Simulation summary

SiO₂ (amorphous), one NH3 molecule / transition-state theory on PBE0-D3(BJ) on r2SCAN+rVV10 geometries (remark: not checked against measurements; a learned potential made the glass; may hold only below about 10^3 Pa; uncertain by an order of magnitude or more; a real film may be far more permeable; in some cells a lower path may be missing) / log10 of the permeability in mol/(m s Pa) (dilute gas, 25 °C, median over 5 cells) -20.5
hydrogenated amorphous silicon carbon nitride (SiCN:H) with 39 at.% H (model composition Si₃₆N₂₂C₂₈H₅₄), one H2O molecule / transition-state theory on rev-vdW-DF2 on r2SCAN+rVV10 geometries (remark: not checked against measurements; the glass is a bond-switching model; for the intact gas, which may also react with the glass; uncertain by an order of magnitude or more; a real film may be far more permeable) / log10 of the permeability in mol/(m s Pa) (dilute gas, 200 °C, median over 5 cells) -16.8 / log10 of the permeability in mol/(m s Pa) (dilute gas, 400 °C, median over 5 cells) -16.2